Simulation summary

When gaseous ZnH(OH) (name: hydrido(hydroxo)zinc) is calculated with ωB97X-D3(BJ), the Zn–H interatomic distance (central atom to ligand) is 1.514 Å, the internuclear separation R(Zn–O) is 1.777 Å and the angle subtended at Zn by H and O is 176 °.
We ran ωB97X-D3(BJ) on gaseous ZnH(SiMe3) (name: hydrido(trimethylsilyl)zinc) and found that its Zn–H interatomic distance (central atom to ligand) is 1.565 Å, its internuclear separation R(Zn–Si) is 2.379 Å and its angle subtended at Zn by H and Si is 180 °.
We ran ωB97X-D3(BJ) on gaseous ZnH(OiPr) (name: hydrido(isopropoxo)zinc) and found that its Zn–H interatomic distance (central atom to ligand) is 1.517 Å, its internuclear separation R(Zn–O) is 1.777 Å and its angle subtended at Zn by H and O is 175 °.
When gaseous ZnH(NHtBu)⁻ (doublet, anion of: (tert-butylamido)hydridozinc) is calculated with ωB97X-D3(BJ) (remark: the ion is at best metastable), the Zn–H interatomic distance (central atom to ligand) is 1.619 Å, the internuclear separation R(Zn–N) is 1.922 Å and the angle subtended at Zn by H and N is 130 °.
When the gas-phase ligand exchange Zn(CH3)2 + AlH3 → ZnH(CH3) + AlH2(CH3) is calculated with ωB97X-D3(BJ), the length of the new zinc–hydrogen bond in the first reaction product is 1.54 Å, the MBO of the newly formed Zn–H bond in product 1 is 0.94, the q_Zn (Hirshfeld, product 1) is 0.41 e, the new Al–C bond length in the second product is 1.95 Å, the MBO(Al–C) for the new bond in the second product is 1.07 and the Hirshfeld charge at the Al center of the second product is 0.52 e.
We ran ωB97X-D3(BJ) on gaseous ZnH(NEtMe)⁻ (doublet, anion of: (ethylmethylamido)hydridozinc) (remark: the ion is at best metastable) and found that its Zn–H interatomic distance (central atom to ligand) is 1.619 Å, its internuclear separation R(Zn–N) is 1.927 Å and its angle subtended at Zn by H and N is 130 °.
When gaseous ZnHF⁺ (doublet, cation of: fluorohydridozinc) is calculated with ωB97X-D3(BJ), the internuclear separation R(Zn–H) is 1.998 Å, the internuclear separation R(Zn–F) is 1.716 Å and the angle subtended at Zn by F and H is 179 °.
When the reactant complex of the gas-phase ligand exchange MoH2Cp2 + Zn(C2H5)2 → MoH(C2H5)Cp2 + ZnH(C2H5) (singlet) is calculated with ωB97X-D3(BJ), the Zn–H distance (bond formed in the reaction) is 2.06 Å and the Mayer bond order of the Zn–H bond formed in the reaction is 0.14.
We ran ωB97X-D3(BJ) on gaseous ZnH(OtBu)⁻ (doublet, anion of: (tert-butoxo)hydridozinc) (remark: the ion is at best metastable) and found that its Zn–H interatomic distance (central atom to ligand) is 1.640 Å, its internuclear separation R(Zn–O) is 1.918 Å and its angle subtended at Zn by H and O is 123 °.
When gaseous ZnH(iPr) (name: hydrido(isopropyl)zinc) is calculated with ωB97X-D3(BJ), the Zn–H interatomic distance (central atom to ligand) is 1.546 Å, the Zn–C interatomic distance (central atom to ligand) is 1.961 Å and the angle subtended at Zn by C and H is 180 °.
When the reactant complex of the gas-phase ligand exchange WH2Cp2 + Zn(C2H5)2 → WH(C2H5)Cp2 + ZnH(C2H5) (singlet spin state) is calculated with ωB97X-D3(BJ), the Zn–H distance (bond formed in the reaction) is 2.06 Å and the Mayer bond order of the Zn–H bond formed in the reaction is 0.17.
When gaseous ZnH(hmds)⁻ (doublet, anion of: (bis(trimethylsilyl)amido)hydridozinc) is calculated with ωB97X-D3(BJ) (remark: the ion is at best metastable), the Zn–H interatomic distance (central atom to ligand) is 1.637 Å, the internuclear separation R(Zn–N) is 2.001 Å and the angle subtended at Zn by H and N is 120 °.